[DFT-r2SCAN] cubic CuAl [P213]: mass density = 5.65 g cm⁻³, E_compound − E_competing phases = 72 meV/atom, cohesion energy = 3.91 eV per atom, electronic DOS g(EF) = 0.24 per eV per atom; vs measured: CuAl (body-centered orthorhombic): density 5.13 g/cm³
[DFT-r2SCAN] tetragonal NaRh4Si3 [P4/mmm]: mass density = 6.97 g cm⁻³, cohesion energy = 5.31 eV per atom, electronic DOS g(EF) = 0.405 per eV per atom
[DFT-r2SCAN] Be8Ge8P15N [P1]: mass density = 3.49 g cm⁻³, E_compound − E_competing phases = 63 meV/atom, cohesion energy = 3.98 eV per atom
[DFT-r2SCAN] Sr5In4 [C2/m]: mass density = 4.41 g cm⁻³, E_compound − E_competing phases = 35 meV/atom, cohesion energy = 2.55 eV per atom, electronic DOS g(EF) = 0.72 per eV per atom
[rev-vdW-DF2] monoclinic Ga8SbBr8Cl7 [C2]: mass density = 3.52 g cm⁻³
[r²SCAN+rVV10] triclinic K(HNO3)2(NO3) [P1], spin-paired calculation: mass density = 2.00 g cm⁻³, cohesion energy = 3.73 eV per atom
[r²SCAN+rVV10] tetragonal Sc3BC3 [P4/mmm]: mass density = 3.52 g cm⁻³, E_compound − E_competing phases = -2 meV/atom, cohesion energy = 6.71 eV per atom, electronic DOS g(EF) = 0.29 per eV per atom
[r²SCAN+rVV10] trigonal CsSn9Se18 [P-3m1]: mass density = 4.34 g cm⁻³, E_compound − E_competing phases = 38 meV/atom, cohesion energy = 3.36 eV per atom, electronic DOS g(EF) = 0.22 per eV per atom
[r²SCAN+rVV10] Te16O33 [P1]: mass density = 5.80 g cm⁻³, E_compound − E_competing phases = 53 meV/atom, cohesion energy = 3.78 eV per atom
[r²SCAN+U+rVV10] triclinic (VO)2(SO4)2·H2O [P-1]: mass density = 2.72 g cm⁻³, E_compound − E_competing phases = 43 meV/atom
[r²SCAN+rVV10] Mg5Bi2Se2 [I-42d]: mass density = 4.54 g cm⁻³, E_compound − E_competing phases = 42 meV/atom, cohesion energy = 2.96 eV per atom
[DFT-r2SCAN] ScIn2O2 [P-3m1]: mass density = 5.85 g cm⁻³, E_compound − E_competing phases = 61 meV/atom, cohesion energy = 5.08 eV per atom, electronic DOS g(EF) = 0.13 per eV per atom